First-principles data

We ran PET-MAD-S 1.6 (machine-learned potential) on InGaSbP [R3m, rhombohedral] (remark: doubtful: the cell and its end members may not have kept one structure) and found that its E_mix (ref. InGaP2 and InGaSb2, both R3m) is 136.0 meV per atom.